Simulation summary

Formula	System	Functional	Remark	Result
bare α-Al2O3(0001)	N atom (bonded to 2 C and Ta) of intact adsorbed Ta(NtBu)(NEt2)3, coverage 0.73 per nm²	r2SCAN ΔSCF on r2SCAN+rVV10 geometries	its lab check passed, but had no case like this; partly dissociated, with a bond stretched by over 18%	core-level N 1s binding energy (from the vacuum level of the adsorbate-free surface, calibrated to one measured line) 403.21 eV
bare Ir(111)	N atom (in C6H18N3Ti; bonded to 2 C and Ti, and to Ir of the surface; one of 2 alike) of the adsorbed product of the step Ti(NMe2)4 → Ti(NMe2)3* + NMe2*, coverage 0.98 per nm²	PBEsol ΔSCF on r2SCAN+rVV10 geometries	its lab check passed, but had no case like this; the product may have lower forms	core-level N 1s binding energy (from the Fermi level, calibrated to one measured line) 398.76 eV
bare m-HfO₂(001) surface	N atom (bonded to N and O) of intact adsorbed N2O, surface coverage 0.95 nm⁻²	HSE06 ΔSCF on r2SCAN+rVV10 geometries	its lab check passed, but had no case like this; the surface is metastable, as it has a lower form; less sure, as electrons probably drifted into a level that the hole pulls down	core-level N 1s binding energy (from the vacuum level of the adsorbate-free surface, calibrated to one measured line) 407.35 eV
β-Si3N4(0001) with 6.0 NH2 and 6.0 NH per nm²	N atom (in C8H20N3W; bonded to 2 H and W) of the adsorbed product of the step N-W(NtBu)2(NMe2)* + NH3 → N-W(NtBu)2(NH2)* + HNMe2 (earlier: W(NtBu)2(NMe2)2 binds at N-H and loses NMe2 as HNMe2), coverage 0.67 per nm²	r2SCAN ΔSCF on r2SCAN+rVV10 geometries	its lab check passed, but had no case like this; the product may have lower forms	core-level N 1s binding energy (from the vacuum level of the adsorbate-free surface, calibrated to one measured line) 402.58 eV; core-level N 1s binding-energy shift (relative to the substrate's own line) 2.16 eV; initial-state part of the N 1s shift (relative to the substrate's own line) 1.59 eV; final-state (screening) part of the N 1s shift (relative to the substrate's own line) 0.57 eV